Simulation summary

## strontium calcium cobalt nitride (SrCa4Co2N4) [P4/ncc, No. 130]
DFT (r2SCAN) results
ΔEf: -0.8 eV atom⁻¹

## YInSn [Cmcm]
hybrid DFT (HSE06) results
calculated bandgap energy: 0.0 eV

## strontium chromium neptunium oxide (SrCrNpO6) [P-31c, No. 163]
DFT (r2SCAN) results
Cr–O nearest-neighbor distance: 1.92 angstrom
Np–O nearest-neighbor distance: 2.07 angstrom
Sr–O nearest-neighbor distance: 2.54 angstrom

## CsAg(BF4)2 [R-3]
DFT (r2SCAN) results
2p-projected electron count per F site in the occupied bands: 5.6
normalized first moment of the occupied F 2p projected density of states about the VBM: -4.38 eV